Simulation summary

ordered Mg0.5Zn0.5Se [P-4m2], Sr substitutional on Zn (Sr_Zn), chemically ordered alloy by HSE06 => Sr–Se nearest-neighbour bond length for charge 0 2.86 Å, displacement of Sr from the lattice site in charge state 0 0.01 Å